{"formula": "MgTe", "sg": "I4/m, No. 87", "xc": "SevenNet-l3i5 (machine-learned potential)", "compression modulus [GPa]": 32}
{"formula": "rutile-type RuO2", "xc": "PBEsol", "DOS within ~0.2 eV of EF [states/eV per atom]": 0.586, "isotropic shear modulus μ (Hill approximation) [GPa]": 97.32, "Young's modulus (Voigt–Reuss–Hill average) [GPa]": 262.2, "c11 [GPa]": 314.6, "c12 [GPa]": 271.1, "c13 [GPa]": 217.2}
{"formula": "Pd3Al", "sg": "P63/mmc, No. 194", "xc": "r2SCAN+rVV10", "DOS within ~0.2 eV of EF [states/eV per atom]": 0.732}
{"formula": "TiCo4Ge3", "sg": "I4/mmm, No. 139", "case": "+1.2% biaxial strain in the (001) plane", "xc": "PBEsol", "strain perpendicular to the (001) plane [%]": -1.488}
{"formula": "Ta2GaSe2", "sg": "R-3m, No. 166", "case": "+1.5% biaxial strain in the (0001) plane, other dimensions held", "xc": "LDA", "DOS within ~0.2 eV of EF [states/eV per atom]": 0.462}
{"formula": "C11H8BrN3O", "sg": "P-1, No. 2", "xc": "r2SCAN+D3(BJ)", "remark": "doubtful", "me* [m_0]": 3.07}
{"formula": "ordered Zr0.75Ti0.25S2", "sg": "P-43m, No. 215", "xc": "HSE06", "theoretical density [g/cm³]": 4.022, "average nearest-neighbor distance ⟨dNN⟩ [Å]": 2.462, "cell length a [Å]": 6.203, "mean first-shell distance ⟨R⟩ for the S site [Å]": 2.502}
{"formula": "CaC2", "sg": "P-1", "xc": "r2SCAN+rVV10", "directionally averaged hole effective mass (harmonic mean) [m_0]": 2.677}
{"formula": "InGa3Al3As7", "sg": "R3m, No. 160", "xc": "HSE06", "cell length a [Å]": 4.059, "lattice constant c [Å]": 69.75, "theoretical density [g/cm³]": 4.652, "average nearest-neighbor distance ⟨dNN⟩ [Å]": 2.469, "shortest In–neighbor distance in the first coordination shell [Å]": 2.563, "longest In bond length in the first coordination shell [Å]": 2.633}
{"formula": "ZnTiF6", "sg": "Fm-3m", "case": "at 16 GPa", "xc": "vdW-DF2", "volume per atom [Å^3/atom]": 14}
{"formula": "NaTaO3", "sg": "Pm-3m, No. 221", "case": "on the lattice of NaUO3", "xc": "PBEsol+U", "calculated energy band gap [eV]": 1.6, "lab value": "unstrained NaTaO3 (perovskite, Pnma): band gap = 4.0 eV (powder, solid-state synthesis at 850 °C)"}
{"formula": "CO2", "sg": "Pnma, No. 62", "xc": "HSE06+D3", "calculated energy band gap [eV]": 8.4}
{"formula": "FePd4Ni4", "sg": "C2/m, No. 12", "xc": "PBEsol", "softest optical mode frequency at q = 0 (negative if unstable) [cm⁻¹]": 97.08}
{"formula": "Li2AgF3", "sg": "P-3m1, No. 164", "case": "at 6 GPa", "xc": "r2SCAN", "calculated direct gap Eg,dir [eV]": 2.989}
{"formula": "Ag5PdAl", "sg": "P1", "case": "at 12 GPa", "xc": "LDA", "calculated energy band gap [eV]": 0.0}
{"formula": "ZrNbNi2Si4", "sg": "P4mm, No. 99", "xc": "LDA", "DOS within ~0.2 eV of EF [states/eV per atom]": 0.700}
{"formula": "LuBiO3", "sg": "R3c, No. 161", "xc": "r2SCAN", "remark": "doubtful", "directionally averaged hole effective mass (harmonic mean) [m_0]": 6.381}
{"formula": "Pb2SrCaTe4", "sg": "P2/m, No. 10", "xc": "HSE06", "cell length a [Å]": 8.006, "cell length b [Å]": 4.622, "lattice constant c [Å]": 8.039, "theoretical density [g/cm³]": 6.228, "average nearest-neighbor distance ⟨dNN⟩ [Å]": 3.257, "β angle of the conventional unit cell [°]": 109.4}
{"formula": "La2CuSi2", "sg": "C2/m, No. 12", "xc": "PET-OMAD-S (machine-learned potential)", "compression modulus [GPa]": 74}
{"formula": "In2Ga3P4Sb", "sg": "Cm, No. 8", "case": "-2.4% uniaxial strain along [010]", "xc": "r2SCAN", "directionally averaged hole effective mass (harmonic mean) [m_0]": 0.168, "elastic strain energy [meV atom⁻¹]": 4.971, "σ_uniaxial (tensile > 0) [GPa]": -2.768}
{"formula": "TiMnRhGe", "sg": "F-43m, No. 216", "xc": "LDA", "isotropic shear modulus μ (Hill approximation) [GPa]": 110.9, "Young's modulus (Voigt–Reuss–Hill average) [GPa]": 288.9, "c11 [GPa]": 402.0, "c12 [GPa]": 165.6, "c44 [GPa]": 106.2, "isotropic Poisson ratio (VRH)": 0.303}
{"formula": "Sn3Si6C", "sg": "Imm2, No. 44", "case": "+1% biaxial strain in the (001) plane, other dimensions held", "xc": "r2SCAN", "elastic strain energy [meV atom⁻¹]": 2.433, "mean in-plane stress σ∥ (positive = tensile) [GPa]": 1.795}
{"formula": "GeTeS4", "sg": "P2/m, No. 10", "case": "on the lattice of SnTeS4", "xc": "r2SCAN+D3(BJ)", "compression modulus [GPa]": 22}
{"formula": "Fr2HfH6", "sg": "P-3m1, No. 164", "xc": "PET-MAD-S 1.6 (machine-learned potential)", "softest optical mode frequency at q = 0 (negative if unstable) [cm⁻¹]": -184.8}